Calculated properties

With PBEsol+D3, we obtain for Cd2HgSeTe2 in Cmc21 (remark: doubtful: it includes the strain energy of another functional's geometry) a formation energy from the elements of -0.26 eV atom⁻¹.

With r2SCAN, we obtain for a neutral In-on-Te antisite in AgIn3Sb2Te2 in P-4m2 (32-atom cell, from the pure elements) a formation energy of 1.94 eV.

Calculations on an In-on-Ca substitution (site 3 of 3) in Ca3Gd4O9 in R3 (1/6 substitution) with HSE06 (remark: doubtful) yield a total spin magnetic moment of the cell of 57 Bohr magnetons.

Calculations on a P-on-Se substitution in AgBaSSe2Y in Cmcm (1/12 substitution) with HSE06 (remark: doubtful: a missing or small moment may come from starting with too little spin, or none) yield a computed largest energy gap near the Fermi level of 1.931 eV and a computed highest occupied to lowest unoccupied eigenvalue gap of 0.000 eV.

With HSE06, we obtain for the GeIn2STe2(11-20) surface in P3m1 (8.3 Å thick film) a work function of 4.71 eV.

With PBEsol, we obtain for the (11-20) surface of V2RhC in R3m (7.1 Å film) a work function of 4.10 eV.

Calculations on Sb substituting for Ge (site 1 of 5) in VMo3Ge5Si3 in Pm (1 in 10) with r2SCAN yield a near-Fermi-level density of states (DOS, window half-width ≈ 0.4 eV) of 0.199 states/eV per atom.

Calculations on a (110) film of Mg2Rh (about 11 Å thick) with PBEsol yield a work function of 4.09 eV.

With LDA, we obtain for GeSc4Se2Sn in P2/m a computed VBM–CBM gap of 0.00 eV.

With r2SCAN, we obtain for the C3Hf2Ta2(11-20) surface in R3m (4.8 Å thick film) a computed VBM–CBM gap of 0.00 eV.

Experimentally, undoped InO4P (orthorhombic, Cmcm) has a band gap of 4.5 eV. With HSE06, we obtain for a neutral P antisite on the In site in InO4P in I-4 (calculated in a cell of 30 atoms) a computed largest energy gap near the Fermi level of 4.495 eV and a computed highest occupied to lowest unoccupied eigenvalue gap of 4.495 eV.

Calculations on a Na-on-Sn substitution in rutile O2Sn in P42/mnm (12.5% Na doping) with HSE06 yield a computed highest occupied to lowest unoccupied eigenvalue gap of 0.336 eV, a total spin magnetic moment of the cell of 3 Bohr magnetons and a maximum local spin moment of 0.505 Bohr magnetons.

When bulk YNbO4 (C2/c) is measured, the band gap is 4.1 eV. Calculations on the (001) surface of tetragonal YNbO4 in I41/a (5.4 Å film) with LDA yield a computed VBM–CBM gap of 4.30 eV.

With HSE06+D3, we obtain for the neutral S vacancy (site 1 of 5) in S5Se3Sn3Zr in P3m1 (calculated in a cell of 36 atoms) a computed largest energy gap near the Fermi level of 1.149 eV and a computed highest occupied to lowest unoccupied eigenvalue gap of 1.149 eV.

With TASK, we obtain for Ga2TeSe in Pnma (remark: doubtful: the cells may be in different spin or electronic states, so their differences needn't come from the stated change) an electron band mass of 0.36 m₀.

With SCAN0, we obtain for SrTa4O11 in P6322 a computed largest energy gap near the Fermi level of 6.102 eV and a computed highest occupied to lowest unoccupied eigenvalue gap of 6.102 eV.